* monoclinic Ag1 Au3 Li4 O4 in No. 12: DFT (r2SCAN) transverse speed of sound in a polycrystal 1.563 km/s, elastic Debye temperature 225.9 K
* pseudocubic Si3P4 in No. 215: DFT-PBEsol mean electron mass 0.38 m_e
* tetragonal Bi1 F4 Na1 in No. 141, cell parameters taken from AgBiF4: hybrid DFT (HSE06) lowest optical phonon at the zone centre (negative if imaginary) -78.17 cm⁻¹
* monoclinic I4 In1 Li2 Tl1 in No. 10: r2SCAN50 computed band gap 4.3 eV
* orthorhombic Mn1 Ta1 Zr2 in No. 71: DFT-PBEsol (remark: without LO-TO splitting) top optical phonon 253 cm-1
* Mg2BiS in R-3m: hybrid DFT (HSE06) lowest optical phonon at the zone centre (negative if imaginary) 90.63 cm⁻¹
* trigonal Al3 Ga1 In2 P6 in No. 156: PET-OMat-S (machine-learned potential) lowest optical phonon at the zone centre (negative if imaginary) 41.53 cm⁻¹, mean lattice thermal conductivity at 300 K 28.20 W/(m K), lattice thermal conductivity across the c axis at 300 K 35.30 W/(m K), lattice thermal conductivity along the c axis at 300 K 13.99 W/(m K), mean lattice thermal conductivity at 300 K with a single isotope of each element 28.46 W/(m K)
* tetragonal Au1 Ba1 Mg1 in No. 129: hybrid DFT (HSE06) bulk modulus 16 GPa
* orthorhombic Se5 Sn4 Sr1 in No. 71: DFT (LDA) (remark: doubtful: it includes the strain energy of another functional's geometry) energy of formation -0.7 eV/atom
* Cd2Ga2O5 in R3m: SevenNet-l3i5 (machine-learned potential) (remark: without LO-TO splitting) top optical phonon 552 cm-1
* tetragonal Al1 B1 N2 in No. 115, under +0.75% shear between [100] and [001]: hybrid DFT (HSE06) computed band gap 4.4 eV
* Zr6RhNi in Pm-3: DFT (r2SCAN) density 7.471 g/cm³, mean distance to the nearest neighbour 2.756 Å, lattice constant a 5.401 Å, mean distance from the Zr site to its 14 nearest neighbours 3.139 Å
* monoclinic C1 Ga3 Ge1 N3 in No. 6: RPA@r2SCAN energy of formation -0.4 eV/atom
* W3Cu in Immm: PET-OMat-S (machine-learned potential) energy of formation 0.3 eV/atom
* triclinic Cd1 Cu2 S2 Se1 Si1 Te1 in No. 1: DFT (r2SCAN) volume 22 Å³/atom
* tetragonal Bi3 S3 Se2 in No. 139: HSE06+D3(BJ) energy of formation -0.1 eV/atom